PET-MAD, on structures that it relaxed and DFT didn't gives the (001) surface of Sc2HfTiIr4 [Pm] (remark: on the first side of (001), next to Ir and Sc) a dissociation barrier of adsorbed CO (MLIP, on MLIP-relaxed structures) of 1.26 eV and a transition-state energy E$_{TS}$ for dissociative adsorption of CO (ML force field for both relaxation and energies) of -0.67 eV.